| compound | space group | system | method | remark | substitution energy E_sub [eV] |
|---|---|---|---|---|---|
| orthorhombic Pb2STe | Pmc2_1 | substitutional indium on the lead site (In_Pb) (6-fold site), 1 out of 16 | PBEsol | - | 0.51 |
| rhombohedral CdCN2 | R-3m | substitutional zinc on the cadmium site (Zn_Cd), 1 out of 8 | SevenNet-l3i5 (machine-learned potential) | - | -0.17 |
| trigonal Al2Mg2Se5 | P-3m1 | substitutional tin on the aluminum site (Sn_Al), 1 out of 8 | MACE-MPA-0+D3(BJ) (machine-learned potential) | - | 1.73 |
| 1T-ZrTe2 | P-3m1 | substitutional strontium on the zirconium site (Sr_Zr), 1 out of 9 | rVV10 | - | 0.43 |
| MgCrO4 | C2/m | N substituting for O (site 3 of 5), 1 in 32 | r²SCAN | - | 4.77 |
| MgIn2Po4 | I-4 | Na substituting for Mg, 1 in 5 | AM05 | doubtful: it includes the strain energy of another functional's geometry | 0.64 |
| tetragonal InCo4Se8 | I-4m2 | substitutional phosphorus on the selenium site (P_Se) (3-fold site), 1 out of 16 | LDA | doubtful: it includes the strain energy of another functional's geometry | 0.34 |
| Gd2Ge2O7 | C2/m | S substituting for O (site 3 of 3), 1 in 21 | HSE06 | doubtful: it includes the strain energy of another functional's geometry | 2.79 |
| trigonal Sn2Sr | P-3m1 | substitutional bismuth on the tin site (Bi_Sn), 1 out of 18 | PBEsol | - | 0.51 |
| orthorhombic Ga3NiIr4Y2 | C222 | substitutional zinc on the gallium site (Zn_Ga) (4-fold site), 1 out of 9 | PET-MAD-S 1.6 (machine-learned potential) | - | 0.80 |
| trigonal HgCd2Mg3S6 | P3m1 | substitutional gallium on the mercury site (Ga_Hg), 1 out of 4 | r²SCAN | - | -0.33 |
| Al2CuO4 spinel | - | substitutional beryllium on the copper site (Be_Cu), 1 out of 4 | PBEsol | - | -4.37 |
| rhombohedral HgSrO2 | R-3m | substitutional indium on the mercury site (In_Hg), 1 out of 7 | WC | doubtful: it includes the strain energy of another functional's geometry | 0.04 |
| cubic Hg3PbTe4 | P-43m | substitutional bismuth on the lead site (Bi_Pb), 1 out of 4 | LDA | doubtful | 0.50 |
| chalcopyrite CuGaTe2 | I-42d | Pb substituting for Ga, 1 in 8 | PBEsol+D3 | doubtful: it includes the strain energy of another functional's geometry | 1.10 |
| CdI2-type TiTe2 | - | substitutional niobium on the titanium site (Nb_Ti), 1 out of 9 | LDA | doubtful: it includes the strain energy of another functional's geometry | 0.92 |
| ZnGePAs | I212121 | B substituting for Ge, 1 in 8 | r²SCAN | - | 1.02 |
| tetragonal SnCuPd2 | P4/mmm | substitutional bismuth on the tin site (Bi_Sn), 1 out of 8 | HSE06 | doubtful: it includes the strain energy of another functional's geometry | 1.25 |
| orthorhombic Sn4AuK3 | Pmmn | substitutional bismuth on the tin site (Bi_Sn) (site 2 of 2), 1 out of 16 | rVV10 | doubtful: it includes the strain energy of another functional's geometry | 0.14 |
| Ti3Zn2Ga | C2/m | Cd substituting for Ga, 1 in 6 | LDA | doubtful: it includes the strain energy of another functional's geometry | 1.32 |
| Ti3AlC | Pm-3m | Zn substituting for Ti, 1 in 24 | r²SCAN | - | 1.74 |
| orthorhombic Ti5As2S | Pbam | substitutional phosphorus on the sulfur site (P_S), 1 out of 4 | MACE-MPA-0 (machine-learned potential) | - | 0.15 |
| galena (PbS) | - | substitutional magnesium on the lead site (Mg_Pb), 1 out of 16 | r²SCAN | - | -1.38 |
| tetragonal Bi2Cd | I4_122 | substitutional silver on the cadmium site (Ag_Cd), 1 out of 8 | PET-OMat-S (machine-learned potential) | - | 0.44 |